## orthorhombic Ag1 Pt1 Y1 (Cmcm)
DFT-r2SCAN results
heat of formation: -0.9 eV atom⁻¹

## cubic O8 Ti1 Zn6 (Fm-3m), ε_[111] = -1.5%, uniaxial
rigid-ion Morse (force field) results
strain energy: 1.845 meV atom⁻¹
uniaxial stress (tension positive): -3.963 GPa

## orthorhombic As2 Ca3 P1 Rb1 Zn1 (Pmm2)
DFT-PBEsol results
cell volume per atom: 30 Å³/atom

## Au2CdSiSeTe3 (Cm)
BEEF-vdW results
cell volume per atom: 31 Å³/atom

## Sn4CdS3Se2 (I4mm), on the lattice of Pb4CdS3Se2
DFT-r2SCAN results
avg. NN distance rNN: 2.670 Å
mean distance d_avg of the 6 nearest atoms from the Sn site: 3.017 Å

## Sc2VC2 (C2/c)
DFT-HSE06 results
cell volume per atom: 13 Å³/atom

## orthorhombic ordered W1.5Mo0.5Ru (Cmmm)
DFT-r2SCAN results
lowest zone-centre optic mode frequency (negative when imaginary): -49.10 cm^-1

## tetragonal ordered Cd0.25Zn0.75Te (P-4m2), +1.6% biaxial strain parallel to (001), zero out-of-plane strain
DFT-HSE06 results
calculated VBM–CBM gap: 1.9 eV

## monoclinic ordered CsCuTe0.75Se0.25 (Cm), ε_[100] = -1.5%, uniaxial
DD-r²SCANH results
calculated VBM–CBM gap: 3.3 eV

## orthorhombic Cd1 Mg2 Pt3 Zn2 (Immm)
DFT-r2SCAN results
N(E) within ~0.2 eV of EF: 0.253 states/eV per atom

## tetragonal ordered In0.5Al0.5Te (I4/mcm)
SG4 results
cell volume per atom: 28 Å³/atom

## rhombohedral Cd1 Cs2 K2 P2 (R-3m)
DFT-PBEsol results
bulk modulus B: 16 GPa

## hexagonal Al1 Bi1 Cu1 (P63mc)
DFT-r2SCAN results
remark: without LO-TO splitting
highest Γ-point phonon frequency: 250 cm^-1

## rhombohedral ordered PbGe0.5Sn0.5 (R-3m)
DFT-r2SCAN results
cell parameter a: 4.628 Å
unit-cell parameter c: 45.70 Å
density: 7.118 g/cm³
avg. NN distance rNN: 2.760 Å
avg. NN distance (Ge): 2.457 Å

## tetragonal Al1 Mg2 Zr2 (I4/mmm)
PET-OMat-S (machine-learned potential) results
cell volume per atom: 21 Å³/atom

## tetragonal ordered Sc0.5Al0.5N (I41/amd), +1.5% biaxial strain parallel to (001), zero out-of-plane strain
DFT-HSE06 results
calculated VBM–CBM gap: 2.1 eV

## monoclinic Ge2 Pb1 Si1 (C2/m), cell parameters taken from SnSiGe2
PET-OMAD-S (machine-learned potential) results
lowest zone-centre optic mode frequency (negative when imaginary): 18.19 cm^-1

## triclinic As1 Ga1 S1 Se3 (P1)
DSH results
calculated lowest direct bandgap: 2.692 eV

## tetragonal Ca1 Sn1 Te2 (P4/mmm)
DFT-r2SCAN results
harmonic average of the effective mass of holes over crystal directions: 0.048 m_e

## AlB4N5 (R3m)
LAK results
calculated lowest direct bandgap: 5.084 eV

## zinc-blende gallium mononitride
DSH results
calculated lowest direct bandgap: 3.361 eV
experimental value: band gap 3.28 eV (zinc blende, direct)

## orthorhombic hafnium(IV) oxide (HfO2) (Pca21), ε_biax = +1% in the (100) plane
DFT-r2SCAN results
lowest zone-centre optic mode frequency (negative when imaginary): 117.7 cm^-1
Tr(κL)/3 at 300 K: 10.04 W/mK
direction-averaged lattice contribution to the thermal conductivity at 300 K with every element isotopically pure: 10.06 W/mK
experimental value: unstrained HfO2 (phase not stated): thermal conductivity 1.14 W/(m K) (298 to 698 K)

## tetragonal Au1 Ca1 Ga2 Pd1 (I-4m2)
DFT-PBEsol results
N(E) within ~0.2 eV of EF: 0.456 states/eV per atom
Drude plasma energy ħω_p averaged over directions: 5.901 eV
ab-plane unscreened plasma frequency: 6.043 eV
ωp ∥ c: 5.608 eV
ρ × λ (directional average): 10.97 10⁻¹⁶ Ω m²
ab-plane ρ × λ: 10.17 10⁻¹⁶ Ω m²

## orthorhombic Cd1 In1 Rh1 (Imma)
HSE03 results
N(E) within ~0.4 eV of EF: 0.289 states/eV per atom
arithmetic mean of the Voigt and Reuss shear moduli: 47.69 GPa
Hill-averaged Young's modulus: 123.7 GPa
highest Γ-point phonon frequency of the simulation cell: 229.5 cm^-1
RhIn2–RhCd2 mixing energy (I4/mcm endmembers as reference): -55.47 meV atom⁻¹
Poisson's ratio (Hill): 0.297

## CsKBi2O4 (C2)
r²SCAN+D3(BJ) results
low-frequency dielectric constant: 15

## orthorhombic columbium (Nb) (Fddd), +1.5% biaxial strain parallel to (010), zero out-of-plane strain
DFT-HSE06 results
calculated VBM–CBM gap: 0.0 eV
experimental value: unstrained Nb (Im-3m): band gap 0 eV (a metal, no gap)

## vacancy-ordered double perovskite cesium hexabromohafnate
LAK results
cell volume per atom: 36 Å³/atom

## tetragonal In4 N5 Ti1 (I-4m2)
TM results
cell volume per atom: 15 Å³/atom

## trigonal La3 Lu1 O6 (P3m1), ε_[0001] = +3.6%, uniaxial
DFT-r2SCAN results
lowest zone-centre optic mode frequency (negative when imaginary): 51.42 cm^-1
average ε∞: 4.371
orientationally averaged refractive index in the long-wavelength limit: 2.091
double refraction (ne − no): -0.052

## trigonal ordered HfS0.5Se1.25Te0.25 (P3m1)
HSE06+D3(BJ) results
calculated VBM–CBM gap: 0.0 eV

## MgPb2S3 (P3m1)
DFT-r2SCAN results
heat of formation: -0.9 eV atom⁻¹

## tetragonal Al1 Ir2 Ti1 (I4/mmm)
DFT-PBEsol results
Debye temperature from elastic constants: 421.6 K